First-principles data

NaNbN2 [I-42d], ion: Na, by: vacancy, directions: 3 | r²SCAN (on a learned potential's structures, which DFT didn't relax again where its forces were small, with any size correction from that potential's own relaxations) | 3D percolation barrier for vacancy-mediated Na migration: 0.27 eV
NaCN2H [Pbcm] | r²SCAN (on a learned potential's structures, which DFT didn't relax again where its forces were small, with any size correction from that potential's own relaxations) | 3D percolation barrier for vacancy-mediated Na migration: 0.96 eV
Na3POS3 [R3m], ion: Na, by: vacancy, directions: 3 | r²SCAN (on a learned potential's structures, which DFT didn't relax again where its forces were small, with any size correction from that potential's own relaxations) | 3D percolation barrier for vacancy-mediated Na migration: 0.13 eV